Within r²SCAN+U, monoclinic MnAl2O5 (C2/c) is found to have a mass per unit volume of 4.36 g cm⁻³ and an energy above the lowest-energy combination of other phases of 13 meV/atom.